Computed values

formula & space group & case & method & remark & result \\
\hline
VCaP$_{4}$O$_{12}$ & C2/c & at 300 K & r2SCAN+U & - & frequency below which heat is carried in 100 nm grains (50%) 65 cm-1; frequency below which heat is carried in 100 nm grains (90%) 242 cm-1 \\
In$_{2}$CuAgSe$_{4}$ & I$\bar{4}$2m & - & HSE06+SOC & - & undoped Seebeck coefficient with scattering by density of states (300 K) -976 μV/K; undoped Seebeck coefficient with scattering by density of states (600 K) -478 μV/K; undoped Seebeck coefficient with scattering by density of states (900 K) -308 μV/K \\
IrSr$_{6}$Ba$_{8}$ & R$\bar{3}$ & - & r²SCAN & - & quadrupole coupling size (Ir) 97.1 MHz; highest NQR line (Ir) 48.5 MHz \\
Cr$_{2}$Ba$_{3}$H$_{12}$ & P$\bar{3}$m1 & - & r2SCAN+SOC & - & magnetic anisotropy constant -0.028 MJ/m³; magnetic anisotropy energy -0.021 meV per magnetic atom \\
GdBi2O4Br & P4/mmm & - & r2SCAN+SOC & - & magnetic anisotropy constant 0.071 MJ/m³; magnetic anisotropy energy 0.063 meV per magnetic atom \\
beta-Ca$_{3}$N$_{2}$ & - & $\mathrm{S_{N}}$ center, in the growth that favours it most & r2SCAN with HSE06 band edges & further charges may be stable & formation energy with Fermi level in mid gap 0.29 eV \\
In$_{3}$Au$_{2}$La$_{2}$ & C2/m & - & r²SCAN & - & quadrupole coupling size (Au) 93.6 MHz; highest NQR line (Au) 46.9 MHz \\
VSbO$_{5}$ & C2/c & at 600 K & r²SCAN & - & lattice thermal conductivity 2.4 W/(m K); isotopically pure lattice thermal conductivity 2.4 W/(m K); lattice thermal conductivity in 100 nm grains 2.2 W/(m K); lattice thermal diffusivity 0.92 mm²/s; heat capacity weighted anharmonic linewidth percent of frequency 5.3 \\
Mg$_{2}$SiO$_{4}$ & Cmc2$_{1}$ & $\mathrm{Si_{Mg}}$ center, site 4a at 0 0.36 0.17, in the growth that favours it most & r2SCAN with HSE06 band edges & further charges may be stable & formation energy with Fermi level in mid gap 0.44 eV \\
MoCrPt6 & P4/mmm & - & r2SCAN+SOC & - & orbital moments (spins along c, Mo) 0.033 μB; orbital moments (spins along [110], Mo) 0.029 μB; orbital moments (spins along [110], Cr) 0.079 μB \\
InIrHo$_{4}$ & F$\bar{4}$3m & - & r²SCAN & - & field gradient Vzz (Ir) 28.7 ×10²¹ V/m²; field gradient's asymmetry (Ir) 0.00; quadrupole coupling size (Ir) 566 MHz; highest NQR line (Ir) 283 MHz \\
moissanite-6H (SiC) & - & - & r²SCAN & signs depend on the cell's orientation & electrons' part of the Pockels coefficient (r33) 0.95 pm/V \\